formula, symmetry, case, method, longitudinal modulus CL as entered in AMSET [GPa]
orthorhombic Y2Mo3O12, Pbcn, "temperature: 300, carriers: electrons, doping: 19", DFT-r2SCAN, 53
1T-hafnium diselenide, "P-3m1, No. 164", "temperature: 300, carriers: electrons, doping: 19", strained cells' stresses (r²SCAN+D4), 60